{"compound": "BaThAt6", "space_group": "R-3, No. 148", "system": "temperature: 200", "method": "r2SCAN", "lattice thermal conductivity in its best direction at 200 K by the Boltzmann equation in r2SCAN [W/(m K)]": 0.23, "mean lattice thermal conductivity with one isotope of each element at 200 K by the Boltzmann equation in r2SCAN [W/(m K)]": 0.22, "share of the heat-carrying phonons' scattering that is by four-phonon collisions at 200 K by the Boltzmann equation in r2SCAN [%]": 25, "free path beyond which half of the heat is carried at 200 K by the Boltzmann equation in r2SCAN [nm]": 3.2, "lattice thermal conductivity along a at 200 K by the Boltzmann equation in r2SCAN [W/(m K)]": 0.22, "lattice thermal conductivity along b at 200 K by the Boltzmann equation in r2SCAN [W/(m K)]": 0.22}
{"compound": "Cs2NaHoI6", "space_group": "I4/m, No. 87", "method": "r2SCAN+rVV10", "formation energy [eV/atom]": -1.7}
{"compound": "Ra7SrO8", "space_group": "P4/mmm", "method": "r2SCAN+rVV10", "bulk modulus [GPa]": 73}
{"compound": "ordered Cs0.75Rb0.25Sn", "space_group": "R3m, No. 160", "method": "r2SCAN", "density [g/cm³]": 3.92, "energy above competing phases [meV/atom]": 172, "cohesive energy [eV/atom]": 2.22}